Simulation summary

* MnPt5Zn6 (#65): r2SCAN meta-GGA magnetic moment 0.00 μB per atom
* Sr2Pt6GaGe (#12): r2SCAN meta-GGA nearest neighbours (Pt–Ge) 2.48 Å, nearest neighbours (Pt–Ga) 2.53 Å, nearest neighbours (Sr–Pt) 3.15 Å